First-principles data

Ni2Al3 (space group #164), He_{i} center, under 1 bar of He, if no compound forms by r2SCAN+rVV10 on rescaled r2SCAN geometries (remark: not checked against measurements) → common logarithm of the equilibrium He-to-host atom ratio in solid solution at 100 °C -30.3, common logarithm of the equilibrium He-to-host atom ratio in solid solution at 400 °C -19.9, common logarithm of the equilibrium He-to-host atom ratio in solid solution at 800 °C -15.0